Simulation summary

Au$_2$Hf (space group I4/mmm, No. 139), neutral Hf vacancy, 27-atom cell by r2SCAN -> mean outward shift of the defect site's first shell of neighbours -0.022 Å, largest shift of a host atom 0.055 Å